Calculated properties

Task: estimate the hybrid DFT (HSE06) result for Rb2ScAlF4Cl4 (I4/mmm) (remark: doubtful: it includes the strain energy of another functional's geometry).
Answer: alloy formation enthalpy from the P4/mmm parent compounds RbScF2Cl2 and RbAlF2Cl2 -13.86 meV atom⁻¹